Simulation summary

SiH2I2 adsorbed on bare Rh(111), coverage 1.01 per nm², reacted: split into SiH (on Rh), H (on Rh) and 2 × I (on Rh), 1 Si-H and 2 I-Si bonds opened; r2SCAN+rVV10; shortest bond from adsorbate I to surface Rh 2.64 Å; shortest bond from adsorbate Si to surface Rh 2.27 Å; shortest bond from adsorbate H to surface Rh 1.78 Å